Simulation summary

Task: estimate the r2SCAN + T-matrix and Boltzmann transport result for interstitial Cu in 4H-SiC (P63mc) (4H polytype, charge +1, no free-carrier scattering, 1e20 defects/cm³, averaged over directions) (remark: this method missed its lab check on dopants that give free carriers; the defect's scattering is probably a little low).
Answer: lattice thermal conductivity at 200 K 296 W/(m K), lattice thermal conductivity at 400 K 137 W/(m K) and lattice thermal conductivity at 600 K 93.4 W/(m K)